Calculated properties

Q: What does DD-PBE0 on HSE06 geometries give for yttrium substituting for hafnium complexed with zirconium substituting for hafnium in ferroelectric orthorhombic HfO2 (charge +1, spin 1, about C1 symmetry, nucleus: Hf with 7 O at 2.02 to 2.18 Å, 2.18 Å from the atom with the most spin) (remark: the electron may be partly the host's own; the isotropic part lacks core polarization)?
A: The isotropic component of the ¹⁷⁷Hf hyperfine tensor is -14.0 MHz and the ¹⁷⁷Hf anisotropic hyperfine parameter b (A∥ = a + 2b) is -0.35 MHz.

Task: estimate the HSE06 result for migration of the sulfur interstitial in GaP (path: the lowest for long-range travel, charge 0) (remark: not checked against measurements).
Answer: ΔP_min, lowest principal value of the transition-state elastic dipole tensor less the orientational average of the ground-state one (P > 0 for expansion) -5.8 eV, middle principal value of the elastic dipole difference between the transition state and the orientational average of the ground state, positive for expansion 4.5 eV and maximum eigenvalue of the elastic dipole difference P_saddle − ⟨P_gs⟩, with ⟨ ⟩ the average over orientations (positive = expansive) 5.6 eV

Q: What does r2SCAN+rVV10 with HSE06 band edges give for a lithium interstitial defect in alpha-As2Se3 (μ_i = μ_i(pure element) for every species) (remark: a lower state may be missing; not checked against measurements)?
A: The midgap formation energy is -1.68 eV and the favoured charge state with the Fermi energy at the middle of the band gap is 1 e.

Task: estimate the LDA result for wurtzite GaN with Sr on 16.7% of the cation sites and Sn on 16.7% of the cation sites (stress-free, one quasi-random Ga32Sr8Sn8N48 cell, uniform polarization reversal through the layered hexagonal structure) (remark: the same calculation in r2SCAN+rVV10 missed its lab check; real films switch at far lower fields).
Answer: E_c,int from the path's maximum slope, forward direction 35.1 MV/cm and intrinsic coercive field for backward switching, from the steepest slope of the energy path 32.3 MV/cm

Q: What does PBEsol on r2SCAN+rVV10 geometries give for Al in place of Hf at the 180° domain wall on (010) in polar orthorhombic (Pca21) Hf0.5Zr0.5O2 (with the tetragonal pattern kept and the polar layers in register, cations ordered in planes that alternate along c, at -1% biaxial strain across the polar axis, charge -1, defect at (0, 0, 0) of the non-polar parent's cell, one defect per 53 Å² of wall, wall moving with oxygen staying in its cation tetrahedron) (remark: not checked against measurements)?
A: The E_b of the pristine domain wall (same wall area) is 0.080 eV.

Task: estimate the r2SCAN+rVV10 result for the etch step SF6(g) → 2 F (each on 1 Ti) + SF4 (on 1 Ti), where the SF4 is held only through its F, with no bond from its S to the surface (SF6 breaking its S-F bond) on pristine TiC(100) surface (surface unit cell of 1.21 nm²).
Answer: change in zero-point energy from the adsorbed state to the transition state -0.12 eV, zero-point correction to the apparent activation barrier, measured from the separated reactants -0.12 eV, change in zero-point energy on adsorption, before reaction 0 eV and ZPVE correction to ΔE_rxn (product relative to separated reactants) -0.14 eV

Task: estimate the rev-vdW-DF2 result for MoOCl/Si-terminated Mo3Si(110) with an O precoverage of 8.9 nm⁻² (1.35 nm² surface supercell) (remark: this method missed its lab check on clean surfaces; the surface itself rearranges; the layer rearranges into a higher form than its reference, and a lower one may exist; the layer has a lower arrangement that the search missed).
Answer: E_ads (negative if bound) -4.96 eV and adsorption energy relative to that on the clean surface (positive = destabilized) 0.25 eV

Q: What does r2SCAN with semicore states give for an O atom (bonded to 1 In and 2 Ga at 1.89 to 2.11 Å) (the lower in coupling of 2 such) in a-In-Ga-O (cation ratio In:Ga = 1:2) (undefected host, quenched structure no. 5) (remark: such values missed their lab check; a learned potential made the glass)?
A: The ¹⁷O QCC (C_Q) is 3.58 MHz.

Task: estimate the PBEsol result for diffusion of oxygen-site carbon via oxygen vacancies in MgO (path: the lowest for long-range travel, charge -2) (remark: not checked against measurements).
Answer: migration energy barrier 4.18 eV

Task: estimate the PBEsol ΔSCF on r2SCAN geometries result for calcium substituting for aluminum complexed with a nitrogen vacancy in AlN (charge -2, atom: Ca with 4 N at 2.22 to 2.96 Å and 1 Al at 2.82 Å, part of the defect) (remark: such values missed their lab check, which had only other elements).
Answer: Ca 2p binding energy minus that of calcium substituting for aluminum in charge state -1 -1.09 eV

Task: estimate the r²SCAN result for W_Ni at the (011) twin boundary of MnP-type NiSi (lowest-energy site, one solute atom per 0.66 nm²).
Answer: solute-to-nearest-Si distance for the W solute 2.34 angstrom, solute-to-nearest-Ni distance for the W solute 2.70 angstrom, q_Bader of the W solute 0.12 e and W solute Voronoi volume 12.9 Å3

Q: What does r²SCAN give for an O atom (bonded to 2 In and 2 Zn; 3.68 Å from the defect) at an O vacancy holding one H (charge -1; as H on metal; the missing O was bonded to 2 In and 2 Zn; nearest metals Zn at 1.7 Å, In at 1.8 Å, Zn at 2.0 Å, In at 2.4 Å and In at 3.5 Å) in In-Ga-Zn oxide (amorphous, 2:1:3 metal atomic ratio) (remark: such values missed their lab check; a learned potential made the glass; it may ionize in a larger cell; metals trap two of the electrons, and in HSE06 such forms are almost never as stable as charge +1)?
A: The ¹⁷O QCC (C_Q) is -2.05 MHz and the asymmetry parameter of the nuclear quadrupole interaction is 0.70.